Q: What does DD-r²SCANH with spin-orbit coupling give for Na3YSi6O15 in C2/m?
A: The calculated E_gap is 9.04 eV.

Task: estimate the HSE06 result for RaGe4O9 in P-6c2.
Answer: calculated E_gap 4.79 eV

Task: estimate the HSE06 result for KAlO2 in Pna2_1.
Answer: calculated E_gap 5.77 eV

Task: estimate the r2SCAN result for LiCaCuSiS4 in P31.
Answer: calculated E_gap 2.69 eV

Q: What does HSE06 give for Ag3SnGe4P6 in I-42m?
A: The calculated E_gap is 1.01 eV.

Q: What does HSE06 give for KCdWTe2Cl3 in P3?
A: The calculated E_gap is 1.53 eV.

Q: What does r²SCAN+rVV10 give for CsKSb in P63/mmc?
A: The calculated E_gap is 0.35 eV.

Task: estimate the DD-r²SCANH result for Cs2NdReN4 in Pmn2_1 (remark: 4f levels left out).
Answer: calculated E_gap 3.55 eV

Q: What does r2SCAN give for CaPdSi3 in I4mm?
A: The calculated E_gap is 0.00 eV.

Q: What does DD-RSH-CAM give for K4Ni3Si12P8 in Pm-3n?
A: The calculated E_gap is 0.55 eV.

Q: What does r²SCAN+D4 give for Ge(SeO4)2 in P-3?
A: The calculated E_gap is 2.93 eV.

Q: What does HSE06 give for LiTiPtIn in P4/nmm?
A: The calculated E_gap is 0.00 eV.

Q: What does HSE06 give for AgCuGa2O4 in P-6m2?
A: The calculated E_gap is 1.63 eV.

Q: What does HSE06 give for LiTl2ZnScTe4 in R3m?
A: The calculated E_gap is 0.90 eV.

Task: estimate the DD-r²SCANH result for C40 CrSi2 in P6222.
Answer: calculated E_gap 0.81 eV
In experiments on CrSi2 (P6222), the band gap is 0.35 eV (C40, thermal gap, resistivity and Hall effect).

Q: What does HSE06+D3 give for CH2 in P21/m?
A: The calculated E_gap is 7.76 eV.